Simulation summary

DFT (PBEsol) predicts that the (110) surface of TiTaPtAl3 (Amm2) (8.2 Å film) has a work function of 4.24 eV.